Calculated properties

Sr2PtCu3As4 (space group P-4m2) / r2SCAN meta-GGA / ρλ along the worst axis: 31.1 ×10⁻¹⁶ Ω m²